Within r2SCAN+rVV10, a surface Si atom (bonded to 4 O; 2.4 Å below the surface's top heavy atom; one of 4 alike) of NH2-terminated α-cristobalite SiO2(101) (4.9 NH2/nm²) (remark: one of several forms of this termination; the surface is metastable, as it has a lower form) is found to have a shortest bond length Si-O of 1.61 Å and a longest bond length Si-O of 1.62 Å.